Calculated properties

Within DFT-r2SCAN, Ni26Pt5AuSnGe30B in Pm (slab: large) (remark: +0.36 eV on another face) is found to have a H₂O adsorption energy minus NH₃ adsorption energy with the r2SCAN meta-GGA functional of 0.78 eV.

MgNiIr₅CdB₂ in #10 was studied in DFT-r2SCAN, where its H₂O adsorption energy minus NH₃ adsorption energy with the r2SCAN meta-GGA functional equals 0.48 eV.